According to PBEsol+D3, NaPSe3 in P-1, no. 2 (remark: doubtful: it includes the strain energy of another functional's geometry) has a formation energy of -0.4 eV/atom.